DFT results

According to r2SCAN+rVV10, the reaction Ga* + 3 F* + HCOOH(g) → Ga vacancy + GaF2(HCOO)(g) + HF(g) at a top Ga atom (originally bonded to 5 F) on (01$\bar{1}$2) GaF$_3$ at the fivefold site (2.01 nm^2 surface supercell) (remark: this method missed its lab check on which materials etch) has an overall reaction energy, normalised to the number of atoms removed of 4.29 eV.

At the HSE06 level, a nearest-neighbor V$_{\mathrm{Al}}$–V$_{\mathrm{N}}$ pair in wurtzite aluminium nitride (charge -1, spin 1/2, about Cs symmetry, nucleus: N with 4 Al at 1.84 to 1.93 Å, 3.13 Å from the atom with the most spin, mean of 2 alike) shows a smallest-magnitude principal value of the ¹⁴N hyperfine tensor of 4.58 MHz, an intermediate-magnitude principal value of the ¹⁴N hyperfine tensor of 4.62 MHz, a largest-magnitude principal value of the ¹⁴N hyperfine tensor of 9.26 MHz and a core spin-polarisation contribution to the ¹⁴N Fermi contact term of -1.36 MHz.

At the RPBE//rev-vdW-DF2 level, Pt$_2$Si$_3$ (space group P6$_3$/mmc) (remark: has imaginary modes) shows a formation energy per atom of -0.50 eV per atom.

According to RPBE//rev-vdW-DF2, N$_2$H$_4$* → NH$_2$NH* + H* on Ir(211) (remark: not checked against measurements) has a reaction energy with each species adsorbed separately of -0.38 eV.

At the ωB97M-V//ωB97X-D3(BJ) level, the gas-phase dissociation Ge(NMe2)3⁺ → Ge(NMe2)2⁺ + NMe2 (remark: not checked against measurements) shows a dissociation energy at 0 K of 2.74 eV.

At the PBEsol on HSE06 geometries level, a nearest-neighbor Al$_{\mathrm{Ga}}$–V$_{\mathrm{Ga}}$ pair in indium gallium zinc oxide (InGaZnO$_4$) (space group P2/m) (Ga and Zn ordered in rows, charge -2, spin 1/2, about Cs symmetry, nucleus: O with 1 Al at 1.91 Å and 3 In at 2.21 to 2.24 Å, 2.61 Å from the atom with the most spin) shows an a$_{iso}$(¹⁷O) of -0.40 MHz, an anisotropic ¹⁷O hyperfine coupling constant b (A∥ = a + 2b) of -6.40 MHz, a ¹⁷O quadrupolar coupling constant C$_Q$ of -0.74 MHz and a ∫(ρ↑ − ρ↓) dV over the atom's Voronoi cell of 0.039 electrons.

At the RPBE//r2SCAN+rVV10 level, the reaction AsH3(g) → AsH2* + H* (dissociative adsorption) at neighbouring atoms of two dimers in one row (bare Ge and bare Ge) on clean Ge(001)-2×1 (2.56 nm² cell) (remark: not checked against measurements) shows a ΔE$_{ads}$ before reaction (negative if bound) of -0.20 eV and an E(product) − E(separated reactants) of -0.79 eV.

According to transition-state theory on r2SCAN+rVV10, isopropoxodimethylaluminium adsorbed on a full inhibitor layer of bis(dimethylamino)dimethylsilane (bound by SiMe2(NMe2)2 + H* → SiC4H12N* + C2H7N; 2.1 per nm²) on amorphous SiO$_2$ surface with an OH density of 4.1 nm⁻² (simulation cell cross-section 1.45 nm²) (remark: not checked against measurements; one patch of a glass that a learned potential made; the slab has a lower form; with estimated vibrations) has an Arrhenius desorption activation energy of the intact molecule at 250 °C of 1.34 eV, a log₁₀ of the Arrhenius prefactor for desorption of the intact molecule, in s⁻¹, at 250 °C of 20.6, a base-10 logarithm of the rate constant for desorption of the intact molecule in s⁻¹ at 150 °C of 4.6, a base-10 logarithm of the rate constant for desorption of the intact molecule in s⁻¹ at 250 °C of 7.7 and a base-10 logarithm of the rate constant for desorption of the intact molecule in s⁻¹ at 350 °C of 9.7.

According to r2SCAN+rVV10, atomic O adsorbed on Cu(100), with half a layer of Cl in fourfold hollows (c(2×2)) (coverage of 0.99 × 10¹⁴ cm⁻²) (remark: not checked against measurements) has an adsorption energy (negative if bound) of -3.90 eV and an adsorption energy referenced to half a gas-phase O$_2$ molecule of -1.07 eV.

At the HSE06 level, Ti on Mo's site beside an adatom of H in free-standing monolayer 2H-MoS2 (remark: the same atoms are lower as another defect; such sites, shapes and spins missed their lab check) shows a shortest Ti–S bond length, charge state -1 of 2.39 Å, a Bader charge on Ti (q = -1) of 1.68 e, a shortest H–S bond length, charge state -1 of 1.35 Å, an elevation of the hydrogen atom above the sheet's outer plane of atoms with charge -1 of 1.21 Å and a Bader charge on H (q = -1) of 0.05 e.

According to LAK on r2SCAN geometries, a Ga atom (neighbours O at 1.83, 1.84 and 1.88 Å; nearest metal Zn at 2.92 Å; 1.84 Å from the defect) with the most spin in its sphere at an O vacancy (charge +1; the missing O was bonded to 1 In, 1 Ga and 2 Zn; nearest metals Ga at 1.8 Å, In at 2.0 Å, Zn at 2.1 Å, Zn at 2.1 Å and Zn at 3.5 Å) in amorphous In-Ga-Zn-O (In:Ga:Zn = 1:3:6) (remark: a learned potential made the glass; this form is never the stable one in HSE06) has a s-orbital spin population in the atom's PAW sphere of 0.097 electrons, a p spin population ρ$_p$ inside the atom's PAW sphere of 0.094 electrons and a d component of the site-projected spin magnetisation (PAW sphere) of 0.008 electrons.

At the r2SCAN+rVV10 level, a top In atom (originally bonded to 6 F) carrying 3 CH3 (the surface has 3 F fewer) on InF3(01-12) (1.17 nm² cell) (remark: a state may be metastable) shows a Bader charge on In of 1.56 e, a sum of the Bader charges of the ligands of -0.76 e, an outward displacement of the In atom of 1.48 Å, a shortest indium–surface bond length of 2.26 Å and a number of unbroken bonds between the In atom and the surface of 2.

According to HSE06, Cr$_{\mathrm{Sc}}$ in cubic scandium sesquioxide (space group Ia$\bar{3}$) (Wyckoff 8a site, 6-fold coordinated by O, mean neighbour distance 2.12 Å) has a d$_{min}$(Cr–O), q = +2 of 1.80 Å, a Cr off-site displacement, q = +2 of 0.02 Å, a d$_{min}$(Cr–O), q = +1 of 1.91 Å, a Cr off-site displacement, q = +1 of 0.00 Å, a d$_{min}$(Cr–O), q = 0 of 2.04 Å and a Cr off-site displacement, q = 0 of 0.00 Å.

At the scalar-relativistic MP2 level, a single gas-phase pair of neutral N and Mn atoms (lowest-energy electronic solution found, vs. two non-interacting atoms) (remark: not checked against measurements) shows a V(r = 0.4 Å) of 733.1 eV, a V(r = 0.45 Å) of 532.6 eV, a V(r = 0.5 Å) of 385.9 eV, a V(r = 0.6 Å) of 200.7 eV, a V(r = 0.7 Å) of 104.0 eV and a V(r = 0.8 Å) of 55.26 eV.

At the r2SCAN+rVV10 level, a surface N atom (bonded to 2 H and Si, and to Si of the adsorbate; donating an H bond to N; level with the adsorbate-free surface's top heavy atom) beside intact adsorbed SiF2 on β-Si$_3$N$_4$ (0001) with surface densities of 6.0 nm⁻² for NH$_2$ and 6.0 nm⁻² for NH (coverage 0.67 × 10¹⁴ cm⁻²) (remark: at best metastable, as a reacted form is lower) shows a smallest bond length d(N–H) of 1.02 Å, a largest bond length d(N–H) of 1.03 Å, a bonded N–Si distance of 1.80 Å, a N(surface)-Si(adsorbate) bond distance of 1.97 Å and a r(H···N) as hydrogen-bond donor of 1.96 Å.

According to G₀W₀@r2SCAN + r2SCAN+rVV10 relaxation energies, B$_{\mathrm{As}}$ in In$_3$AlAs$_4$ (space group P$\bar{4}$3m) (ordered phase of the alloy) (remark: not converged with the cell's size; spin-orbit coupling matters here, and is left out; not checked against measurements) has a (−/0) level relative to the valence band maximum of 0.12 eV.

At the PBEsol on rescaled r2SCAN geometries level, diffusion of interstitial B in nickel monoaluminide (NiAl) (space group Pm$\bar{3}$m) (remark: not checked against measurements; one hop wasn't confirmed by a DFT saddle, so a barrier may be higher; a lower path may have been missed) shows an activation barrier for 3D migration neglecting zero-point vibrational energy of 0.16 eV and a ZPE-corrected 3D migration barrier (ZPE from r2SCAN) of 0.13 eV.

At the transition-state theory on RPBE//r2SCAN+rVV10 level, the etch step CH2F2(g) → CH2F (on 1 O and 1 Sr) + F (on 2 Sr) (CH2F2 breaking its C-F bond) on bare tetragonal SrTiO3(001), SrO-ended (1.21 nm² cell) (remark: not checked against measurements) shows a base-10 logarithm of the forward rate per unoccupied site in s⁻¹, from the gas at 1 Torr, 25 °C of -29.6, a base-10 logarithm of the forward rate per unoccupied site in s⁻¹, from the gas at 1 Torr, 250 °C of -16.1 and a base-10 logarithm of the forward rate per unoccupied site in s⁻¹, from the gas at 1 Torr, 600 °C of -8.7.

At the transition-state theory on r2SCAN+rVV10 level, the reaction C4H10O3P* + H* → BuPO3H2 at a full inhibitor layer of butylphosphonic acid (bound by BuPO3H2 + OH* → PC4H10O3* + H2O; 3.3 per nm²) on amorphous HfO$_2$ surface with an OH density of 6.7 nm⁻² (simulation cell cross-section 1.19 nm²) (remark: this method missed its lab check on layers' densities and losses; one patch of a glass that a learned potential made; other bonds change too; with estimated vibrations) shows an Arrhenius-form activation energy for release of the gaseous product from the surface at 250 °C of 3.13 eV, a log10 of the prefactor of desorption of the gaseous product in s⁻¹ at 250 °C of 21.0 and a common logarithm of k$_{des}$ in s⁻¹ for the volatile product at 250 °C of -9.2.

According to PBEsol on r2SCAN+rVV10 geometries, the 6-cation-layer free-standing (10$\bar{1}$0) slab of hexagonal wurtzite ZnO (P63mc) (double-sided adsorption, 1 H$_2$O per side per (2×1) cell of 34 Å²) (remark: not checked against measurements; sensitive to the arrangement of H) has an abs(E$_{vac}$(top face) − E$_{vac}$(bottom face)) of 0.01 eV.

At the r2SCAN on r2SCAN+rVV10 geometries level, an S atom (bonded to 2 H, and to 2 Rh of the surface) of intact adsorbed H2S on bare Rh(111) surface (coverage 1.01 × 10¹⁴ cm⁻²) (remark: at best metastable, as a reacted form is lower) shows a S Bader charge (ground state) of 0.08 e, a final-state Bader charge of S, including the core-hole charge of -0.22 e and a screening electrons gained by the adsorbate with the core hole (Bader count, which overstates charge transfer) of 0.84.

At the r2SCAN + Boltzmann transport with electron-phonon scattering level, titanium tin carbide MAX phase (space group P6$_3$/mmc) (remark: this method missed its lab check on Hall coefficients for a constant mean free path; so anisotropic that a polycrystal's value can lie far from the mean) shows a weak-field ordinary Hall coefficient at 295 K with the magnetic field along the a axis of -2.75 ×10⁻¹⁰ m³/C, an ordinary weak-field Hall coefficient at 295 K with the field along the c axis (negative for electron-like carriers) of -1.07 ×10⁻¹⁰ m³/C, an ordinary Hall effect (OHE) coefficient averaged over orientations at 295 K (weak field, negative for electrons) of -2.19 ×10⁻¹⁰ m³/C and a Hall mobility μ$_H$ limited by electron-phonon scattering (T = 295 K, from orientationally averaged quantities) of 16 cm² V⁻¹ s⁻¹.

At the a collision-limit estimate on ωB97M(2)//PBE0-D3(BJ) level, the gas-phase reaction TiF4(PMe3) → TiF4 + PMe3 (remark: not checked against measurements) shows a log10 of an upper bound on the high-pressure rate constant in s⁻¹ at 200 °C of 10.7, a log10 of an upper bound on the high-pressure rate constant in s⁻¹ at 300 °C of 11.9 and a log10 of an upper bound on the high-pressure rate constant in s⁻¹ at 400 °C of 12.8.

At the HSE06 on r2SCAN geometries level, an O atom (neighbours Zn at 1.97 Å (which has 4 O), Zn at 2.05 Å (4 O), Zn at 2.07 Å (4 O), In at 2.18 Å (3 O); 2.74 Å from the defect) at an O vacancy holding one H (charge 0; as H on metal; the missing O was bonded to 1 In and 2 Zn; nearest metals In at 1.7 Å, Zn at 2.2 Å, Zn at 2.5 Å, Zn at 2.6 Å and Zn at 3.1 Å) in non-crystalline In-Zn oxide of metal composition In:Zn = 1:5 (remark: not checked against measurements; a learned potential made the glass; this form is never the stable one in HSE06) shows a ¹⁷O isotropic hfcc of -33.5 MHz, a smallest-magnitude principal component of the oxygen-17 hyperfine interaction of -18.7 MHz, a ¹⁷O hyperfine coupling A$_{yy}$ (intermediate-magnitude principal value) of -19.0 MHz and a largest-magnitude principal value of the ¹⁷O hyperfine tensor of -62.8 MHz.